Simulation summary

When the band of the O-H stretch of hydrogen-bonded OH bonded to Si (the highest in wavenumber of 3 such; one mode per cell) at the reacting site after the step O-H* + SiMe3(NMe2) → O-SiMe2(NMe2)* + CH4 on SiO2 (amorphous, surface OH: 4.1 nm⁻²) (lateral cell size 1.5 nm²) is calculated with r²SCAN+rVV10 (remark: not checked against measurements; one small patch, and a learned potential made the glass; noisy force constants; the product may have lower forms), the surface-normal component of the infrared intensity per cell is 14 km/mol.
When the band of the antisymmetric Sn-H stretch of SnH3 bonded to Ge (2 modes per cell) at the reacting site after the step SnH4(g) → SnH3* + H* (at the two atoms of one dimer (bare Ge and bare Ge)) on otherwise H-covered Si(001)-2×1 (2.4 nm² cell) is calculated with rev-vdW-DF2 (remark: not checked against measurements; the product may have lower forms), the surface-normal component of the infrared intensity per cell is 35 km/mol.